Simulation summary

## hydroxylated (111) surface of MgO bearing 13.1 bridging OH groups per nm², following replacement of 9.8 of these groups per nm² with bromine, surface unit cell of 0.92 nm²
r2SCAN+rVV10 results
remark: a rebuilt layer, which a real surface needn't reach; from a provisional projection
mean Br-Mg ICOHP (added Br bonded to 3 Mg): -1.21 eV
mean Br-Mg bond order ICOBI (added Br bonded to 3 Mg): 0.17